With WC, we obtain for Ba2SrCdS4 [P2/m] a conduction-band effective mass of 0.22 m0. Calculations on the gallium aluminum nitride GaAl4N5 [Immm] with DFT-r2SCAN yield a conduction-band effective mass of 0.55 m0. Calculations on ZrIrSb [F-43m] with AK13 yield a conduction-band effective mass of 0.43 m0. Calculations on MgCd4SeTe4 [Imm2] with mBJ yield a conduction-band effective mass of 0.17 m0. Calculations on BaMgC2O6 [R-3] with DFT-HSE06 yield a conduction-band effective mass of 0.93 m0. With DFT (LDA), we obtain for the barium bismuth sulfide BaBi2S4 [R-3m] a conduction-band effective mass of 0.27 m0. Calculations on Al2GeSe [I-42d] with DFT-HSE06 yield a conduction-band effective mass of 0.36 m0. Calculations on Mg2LiInS4 [I-42m] with r2SCAN+D4 yield a conduction-band effective mass of 0.34 m0.